Computed values

crystal  space group  system  method  result
Hf3V2N5  R-3m  +2% uniaxial strain along [0001]  MACE-MPA-0 (machine-learned potential)  energy relative to the unstrained cell 3.181 meV/atom; uniaxial stress, positive in tension 4.656 GPa
Pt4Pd2Si3  Amm2  -  PBE  formation energy -0.63 eV per atom
ordered Sn0.125Si0.875C  No. 156  -  PET-OMat-S (machine-learned potential)  formation energy -0.06 eV per atom
VTa2C3  No. 15  shear strain of +2.25% between the [100] and [010] directions  r2SCAN  mean distance to the nearest neighbour 2.134 Å; shortest distance from V to its first shell of neighbours 2.088 Å; longest distance from V to its first shell of neighbours 2.302 Å